First-principles data

r2SCAN+rVV10 gives Hf2 Lu1 O6 Rb1 in P-3m1, trigonal a density of 9.02 g/cm³, an energy above competing phases of 110 meV/atom and a cohesive energy of 7.05 eV/atom. r2SCAN+rVV10 gives Be3 Cs2 S3 Te1 in Cc, monoclinic a density of 4.02 g/cm³, an energy above competing phases of 87 meV/atom and a cohesive energy of 3.93 eV/atom. r2SCAN+rVV10 gives Ag1 Po4 Rb2 Ta1 in Fddd, orthorhombic a density of 6.82 g/cm³, an energy above competing phases of 3 meV/atom and a cohesive energy of 3.38 eV/atom. GGA-PBE gives Au1 Li3 in Fm-3m, cubic a density of 5.79 g/cm³, an energy above competing phases of -20 meV/atom, a cohesive energy of 2.38 eV/atom and a states at Fermi level of 0.34 per eV per atom. r²SCAN gives F1 Li2 N2 Ta1 in Pmmn, orthorhombic a density of 6.88 g/cm³, an energy above competing phases of 26 meV/atom and a cohesive energy of 5.48 eV/atom. r2SCAN+rVV10 gives La1 Na3 Sb2 in Amm2, orthorhombic a density of 4.24 g/cm³ and a cohesive energy of 3.01 eV/atom. r2SCAN+rVV10 gives Cu1 F1 Se1 Sr1 in P4/nmm, tetragonal a density of 5.80 g/cm³, an energy above competing phases of -23 meV/atom and a cohesive energy of 4.70 eV/atom. r²SCAN predicts that O3 Os1 Rb1 in R-3m, rhombohedral has a density of 7.48 g/cm³, an energy above competing phases of -27 meV/atom and a cohesive energy of 4.89 eV/atom. r²SCAN predicts that B2 Be3 Ga2 S9 in P1, triclinic has a density of 2.98 g/cm³, an energy above competing phases of 26 meV/atom and a cohesive energy of 4.35 eV/atom. r2SCAN+U gives K2NiF4-type K2CoF4 in I4/mmm, tetragonal a density of 3.29 g/cm³ and an energy above competing phases of -4 meV/atom. In the lab, it shows a density of 3.22 g/cm³. r2SCAN+D4 predicts that (C2H6O)(Br2) in C2/c, monoclinic has a density of 2.14 g/cm³ and an energy above competing phases of 216 meV/atom. r²SCAN predicts that B2 Ta2 Tc1 in P4/mbm, tetragonal has a density of 13.52 g/cm³, an energy above competing phases of -40 meV/atom, a cohesive energy of 7.71 eV/atom and a states at Fermi level of 0.37 per eV per atom. r2SCAN+U gives Cr2 F6 Rb1 in C2/m, monoclinic a density of 3.61 g/cm³ and an energy above competing phases of 20 meV/atom. r²SCAN gives O3-type NaCrO2 a density of 4.39 g/cm³, an energy above competing phases of -150 meV/atom and a cohesive energy of 4.85 eV/atom. r²SCAN predicts that Al5 Ni1 Sc3 in Imma, orthorhombic has a density of 3.56 g/cm³, an energy above competing phases of -1 meV/atom, a cohesive energy of 4.44 eV/atom and a states at Fermi level of 0.70 per eV per atom. r²SCAN predicts that Ni2O3 in R-3c has a density of 6.17 g/cm³, a cohesive energy of 4.63 eV/atom and a states at Fermi level of 0.322 per eV per atom. In the lab, Ni2O3 (phase not stated) shows a density of 4.83 g/cm³.